DFT results

When Zr4Ir in I4/m (compare: mixture) is calculated with DFT (PBEsol), the volume in PBEsol is 20.03 Å³ per atom and the formation energy in PBEsol is -0.380 eV per atom.
We ran DFT (PBEsol) on VHfSi in P4/nmm (compare: elements) and found that its volume in PBEsol is 15.54 Å³ per atom and its formation energy in PBEsol is -0.776 eV per atom.
When α-ThSi2-type LaGe2 in I41/amd (compare: elements) is calculated with DFT (PBEsol), the volume in PBEsol is 23.28 Å³ per atom and the formation energy in PBEsol is -0.735 eV per atom.
We ran DFT (PBEsol) on olivine-type Mg₂SiSe₄ (compare: mixture) and found that its volume in PBEsol is 23.09 Å³ per atom and its formation energy in PBEsol is -0.920 eV per atom.